Simulation summary

## P at the Σ9 symmetric tilt GB in bcc W with boundary plane (114) and tilt axis [11̄0], with 1.17 solute atoms per square nanometre
PBEsol results
remark: the same calculation in r2SCAN missed its lab check
minimum segregation energy over all sites, relative to the most stable bulk W site (negative if bound): -2.65 eV